[PET-OMat-S (machine-learned potential)] GeSi7 (R3), -1.5% equibiaxial strain in (0001): energy relative to the unstrained cell = 4.342 meV/atom, mean in-plane stress, positive in tension = -2.580 GPa
[DFT-PBEsol] mohite (dicopper tin trisulfide), -3.6% strain along [010], no Poisson relaxation: energy relative to the unstrained cell = 10.60 meV/atom, uniaxial stress, positive in tension = -4.660 GPa
[PET-OMAD-S (machine-learned potential)] Ni4SiGe3 (Pm), uniaxial [010] strain of -2%: energy relative to the unstrained cell = 0.829 meV/atom, uniaxial stress, positive in tension = -1.019 GPa
[DFT (LDA)] Mo2SeTe3 (P3m1), uniaxial [11-20] strain of +1%: energy relative to the unstrained cell = 0.977 meV/atom, uniaxial stress, positive in tension = 1.319 GPa
[GFN1-xTB (tight binding)] In4AsN3 (P-43m), uniaxial [001] strain of +0.75%: energy relative to the unstrained cell = 0.166 meV/atom, uniaxial stress, positive in tension = 0.392 GPa
[CHGNet 0.3.0 (machine-learned potential)] HfVO4 (Cmmm), -1.5% biaxial strain in the (001) plane: energy relative to the unstrained cell = 4.570 meV/atom, mean in-plane stress, positive in tension = -4.227 GPa
[PET-OMat-S (machine-learned potential)] RuCoNi2Si8 (P2/m), +2.4% equibiaxial strain in (001): energy relative to the unstrained cell = 10.89 meV/atom, mean in-plane stress, positive in tension = 5.295 GPa
[DFT-PBEsol] Ba2TiSnO6 (P4/mmm), +1% equibiaxial strain in (100): energy relative to the unstrained cell = 2.765 meV/atom, mean in-plane stress, positive in tension = 3.271 GPa
[CHGNet 0.3.0 (machine-learned potential)] zinc-blende indium arsenide (F-43m), +1.2% equibiaxial strain in (111): energy relative to the unstrained cell = 1.016 meV/atom, mean in-plane stress, positive in tension = 0.433 GPa
[GFN1-xTB (tight binding)] InGaN2 (Cm), +1.5% uniaxial strain along [010], other dimensions held: energy relative to the unstrained cell = 1.441 meV/atom, uniaxial stress, positive in tension = 2.038 GPa
[DFT-PBEsol] InAlAsSb (R3m), +4.5% shear strain between [0001] and [11-20]: energy relative to the unstrained cell = 4.202 meV/atom, shear stress = 1.050 GPa
[PET-MAD-S 1.6 (machine-learned potential)] Cd2AlIn3O8 (R-3m), +2.4% equibiaxial strain in (0001): energy relative to the unstrained cell = 12.37 meV/atom, mean in-plane stress, positive in tension = 6.213 GPa
[CHGNet 0.3.0 (machine-learned potential)] Ce2SnS5 (Pbam), +1% biaxial strain parallel to (100), zero out-of-plane strain (remark: doubtful: it relaxed to a cell whose proportions differ from the given one's by over 8%): energy relative to the unstrained cell = 1.438 meV/atom, mean in-plane stress, positive in tension = 1.053 GPa
[DFT (LDA)] In2GaAlAs4 (R3m), uniaxial [0001] strain of -1.5%: energy relative to the unstrained cell = 1.981 meV/atom, uniaxial stress, positive in tension = -1.663 GPa
[MACE-MPA-0 (machine-learned potential)] Sr2RuNbO6 (P4/mmm), -3% equibiaxial strain in (001): energy relative to the unstrained cell = 23.03 meV/atom, mean in-plane stress, positive in tension = -9.821 GPa
[PET-OMat-S (machine-learned potential)] Co3Ni2Si10 (C2/m), uniaxial [001] strain of +1%: energy relative to the unstrained cell = 0.631 meV/atom, uniaxial stress, positive in tension = 1.568 GPa
[GFN1-xTB (tight binding)] zinc-blende indium phosphide, +2% biaxial strain parallel to (001), zero out-of-plane strain: energy relative to the unstrained cell = 9.270 meV/atom, mean in-plane stress, positive in tension = 2.655 GPa
[PET-OMAD-S (machine-learned potential)] alpha-alane (aluminum hydride), uniaxial [0001] strain of +1%: energy relative to the unstrained cell = 0.171 meV/atom, uniaxial stress, positive in tension = 0.767 GPa
[DFT-PBE] Tl2BiSbTe4 (C2/m), uniaxial [100] strain of +0.75%: energy relative to the unstrained cell = 0.133 meV/atom, uniaxial stress, positive in tension = 0.208 GPa
[EAM (force field)] Ti2CuAl3 (Cm), +1.5% biaxial strain in the (010) plane, other dimensions held: energy relative to the unstrained cell = 3.294 meV/atom, mean in-plane stress, positive in tension = 2.049 GPa
[MACE-MPA-0 (machine-learned potential)] Si2GeC (Cm), +2% strain along [010], no Poisson relaxation (remark: doubtful: it relaxed to a cell whose proportions differ from the given one's by over 8%): energy relative to the unstrained cell = 2.460 meV/atom, uniaxial stress, positive in tension = 2.523 GPa
[GFN1-xTB (tight binding)] CuAu-type InGaP2, +1.5% equibiaxial strain in (001): energy relative to the unstrained cell = 3.106 meV/atom, mean in-plane stress, positive in tension = 1.367 GPa
[PET-MAD-S 1.6 (machine-learned potential)] GeSi5N8 (I-4), +1.5% equibiaxial strain in (100): energy relative to the unstrained cell = 4.923 meV/atom, mean in-plane stress, positive in tension = 5.397 GPa
[SevenNet-0 (machine-learned potential)] 3R-CuRhO2, -1.5% equibiaxial strain in (0001): energy relative to the unstrained cell = 3.382 meV/atom, mean in-plane stress, positive in tension = -2.993 GPa